## VWSi4 in P4/mmm, (110) surface, 9.0 Å film
DFT (PBEsol) results
work function: 4.29 eV

## Mg3Ir2RhIn3 intermetallic in No. 189, (10-10) slab, 6.6 Å thick
r2SCAN meta-GGA results
work function: 4.17 eV

## SrCu3 intermetallic in No. 166, (11-20) slab, 4.2 Å thick
N12-SX results
work function: 3.28 eV

## Ti3HfC2N2 (110) in No. 99, 4.4 Å thick
r2SCAN meta-GGA results
work function: 2.90 eV

## Y2RhSi2 (yttrium rhodium silicide) in No. 12, (010) slab, 8.3 Å thick
r2SCAN+D3(BJ) results
work function: 3.78 eV

## Zr3C, (11-20) film, about 8 Å thick
DFT-LDA results
work function: 2.89 eV

## Y4Au3Zn intermetallic in No. 123, (110) slab, 12.6 Å thick
HSE12s results
work function: 3.43 eV

## Nb2Rh intermetallic in No. 140, (101) slab, 6.0 Å thick
vdW-DF-C09 results
work function: 4.07 eV